Calculated properties

* α-quartz silicon(IV) oxide (space group No. 152), -1% (0001) biaxial strain: GGA-PBEsol lowest optical phonon at the zone centre (negative if imaginary) 125.3 cm⁻¹, mean electronic relative permittivity 2.507, long-wavelength refractive index (mean over directions) 1.583, birefringence (extraordinary less ordinary index) 0.016 [measured: unstrained SiO2 (quartz, P3121): refractive index = 1.553 (at 589.3 nm, 293 K), size of the birefringence = 0.009 (amethyst quartz); unstrained SiO2 (α-quartz, P3121): electronic permittivity = 2.4]
* PbSnO<sub>3</sub> (lead metastannate) (space group No. 161): GGA-PBEsol formation energy -1.47 eV per atom